Computed values

tetragonal Cd₃MnSe₄ in P-42m, on the lattice of MnHg3Se4
functional: DFT-HSE06
calculated energy gap: 1.81 eV

cubic S₈SiSn₆ in F-43m
functional: rVV10
ν_H: 0.243
longitudinal wave velocity of the polycrystalline aggregate: 2.678 km s⁻¹
polycrystalline shear wave velocity: 1.560 km s⁻¹
Debye temperature from elastic constants: 163.3 K

orthorhombic FeMnNi in Imm2
functional: PBEsol+DMFT
long-time d-shell moment in the paramagnet (maximum over sites): 1.215 μB
largest instantaneous d-shell magnetic moment: 2.414 μB
mass enhancement factor: 2.325

trigonal GeSi₅ in P3m1
functional: DFT-PBEsol
remark: without LO-TO splitting
highest optical phonon frequency at Γ: 497 cm-1